Computed values

According to r2SCAN, Ac1 Cu2 Ge2 Y1 (space group No. 164) has an electronic density of states at the Fermi level N(E_F) of 0.24 per eV per atom.